Compound & Symmetry & Functional & Electron effective mass m* [m_0] \\
\hline
triclinic MnGa$_2$Te$_3$S & P1, #1 & r2SCAN+rVV10 & 0.65 \\